Simulation summary

Formula	Space group	Case	Method	Onset of strong absorption (10 per μm) [eV]	Reflectance at 589 nm [%]	Refractive index at 589 nm	Extinction coefficient at 589 nm	Refractive index at 193 nm	Extinction coefficient at 193 nm
Sb2STe2	P2/m	+2% uniaxial strain parallel to [010]	HLE17	1.102	62.10	5.234	4.047	1.125	1.344